Simulation summary

## aqueous oxidation of the Ge-Ge bond of GeH-Ge at a corner of a ten-atom cage cut from germanium and capped with H, as on a (111) face (a cluster model of germanium) by HO2⁻, 3 further explicit waters, etchant at 1 mol/L, an alternative to the lowest path found, one-step oxidation
r²SCAN-D4/SMD//B3LYP-D4 results
remark: this method missed its lab check; ωB97M-V's barriers for Ge and SiGe are far above those from measured etch rates
largest free energy barrier at 25 °C measured from the reactants or any preceding minimum: 74.5 kJ mol⁻¹

## bare (-111)-oriented monoclinic ZrO2 surface, ordered monolayer of the carboxylic acid C7H5F9O2 (R-COOH → RCOO* + H*, R = 1H,1H,2H,2H-perfluorohexyl, H* on a surface anion)
rev-vdW-DF2 results
remark: not checked against measurements; a small difference, which magnifies errors
energy change per molecule added on taking the packing density from 2.25 to 3.38 per nm² (negative if energy is released): -2.0 eV

## subsurface Cl migration toward the (0001) surface of Ti, 1.9 Cl atoms/nm², from its most stable site up to 2.15 Å deep to that on the surface
rev-vdW-DF2 + harmonic transition-state theory results
remark: not checked against measurements; magnetic, but relaxed without spin
log₁₀(k/s⁻¹) at 200 °C: 11.5
log₁₀(k/s⁻¹) at 300 °C: 11.8
log₁₀(k/s⁻¹) at 400 °C: 12.0

## polar orthorhombic (Pca21) HfO2 with Sc on 12.5% of the cation sites and Mo on 6.25% of the cation sites, stress-free, one quasi-random Hf26Sc4Mo2O64 cell, uniform polarization reversal with the polar and spacer layers swapping roles
r²SCAN+rVV10 results
mean anion shift relative to the cation sublattice: 0.525 Å
average dynamical charge per anion along the switching path: -1.94 e

## monolayer SnS2 supported by a polar CuBiP2S6 monolayer, √3×√3 on 1×1 cells, rotated by 30°, the polar layer strained to fit, the polar layer's dipole towards SnS2, which lies on its side with the Cu
optB86b-vdW results
remark: not checked against measurements
interlayer separation measured between the facing planes of atoms: 3.030 Å
electrostatic potential difference (top vacuum minus bottom vacuum): 0.228 V

## indium zinc oxide (amorphous, 2 In per 1 Zn), O atom (neighbours In at 2.14 Å (which has 5 O), In at 2.19 Å (5 O), In at 2.31 Å (4 O), In at 2.54 Å (6 O); 2.1 Å from the defect) at an O vacancy (charge 0; the missing O was bonded to 3 In; nearest metals In at 1.9 Å, In at 2.0 Å, In at 2.5 Å, Zn at 3.0 Å and Zn at 3.1 Å)
r²SCAN with a full core hole results
remark: such values missed their lab check; a learned potential made the glass
O K-edge XANES onset shift (same atom, with defect minus without): -0.27 eV
O K-edge absorption centroid shift relative to the same atom without the defect: 0.08 eV

## amorphous phase of In-Ga-Zn-O with 1:3:2 cation stoichiometry, O atom (bonded to 1 Ga and 2 Zn; 3.98 Å from the defect) at an O vacancy holding one H (charge -1; as H on metal; the missing O was bonded to 2 Ga and 1 Zn; nearest metals Ga at 1.5 Å, Ga at 1.6 Å, Zn at 2.0 Å, Ga at 3.5 Å and Zn at 3.5 Å)
r2SCAN results
remark: such values missed their lab check; a learned potential made the glass; metals trap two of the electrons, and in HSE06 such forms are almost never as stable as charge +1
NQCC C_Q for ¹⁷O: -3.22 MHz
quadrupolar asymmetry parameter ηQ: 0.57

## Ni_6 cluster on TiN(111) with F at 100% of the next-layer N sites, unreacted with the surface
RPBE results
remark: the same calculation in r2SCAN+rVV10 missed its lab check; a larger cell may hold a lower, longer shape; rests on an intact structure that is metastable against reacting with the surface; an idealized termination; the flat form isn't level
flat-lying to heaped or upright conversion energy: -0.85 eV